Computed values

crystal  space group  method  relative excess of the density of states just below the Fermi level over that just above [%]  min(DOS just below E_F, DOS just above E_F) [per eV per atom]
W₄Fe₄Si₃As  No. 215  DFT (r2SCAN)  -69  0.16
ScRh₂As₂  No. 139  DFT (r2SCAN)  -12  0.55
W₂Be₃Si  No. 194  DFT (r2SCAN)  -4  0.27
L12 Ni₃Sn  No. 221  DFT (r2SCAN)  69  0.23